Ni4SiB [P4/nbm, No. 125] was studied in r2SCAN, where its formation energy equals -0.32 eV/atom. Zn3RhSb3 [C2/m, No. 12] was studied in r2SCAN+rVV10, where its formation energy equals -0.18 eV/atom. Pd5NiSr3 [P-3m1, No. 164] was studied in r2SCAN, where its formation energy equals -0.54 eV/atom. Mg2ScSi2 [P4/mbm, No. 127] was studied in r2SCAN, where its formation energy equals -0.21 eV/atom. SiN [P6_3/mmc, No. 194] was studied in r2SCAN, where its formation energy equals -0.82 eV/atom. Within r2SCAN, Ti2N2Se [P6_3/mmc, No. 194] is found to have a formation energy of -1.51 eV/atom. Within r2SCAN, CuTaLaSi [C2/m, No. 12] is found to have a formation energy of -0.27 eV/atom. Mn2Mo3C [R3, No. 146] was studied in PBEsol, where its formation energy equals 0.02 eV/atom. Mo5N4 [Pnma, No. 62] was studied in r2SCAN, where its formation energy equals -0.46 eV/atom. Si2Sb2Te [P21/c] was studied in r2SCAN+rVV10, where its formation energy equals 0.06 eV/atom. RuBa3P3 [Cmce, No. 64] was studied in r2SCAN, where its formation energy equals -0.99 eV/atom. Nb2O5 [C222_1, No. 20] was studied in r2SCAN+rVV10, where its formation energy equals -2.91 eV/atom. In the lab, Nb2O5 (phase not stated) shows a formation enthalpy of -455.2 kcal/mol (298 K, combustion calorimetry).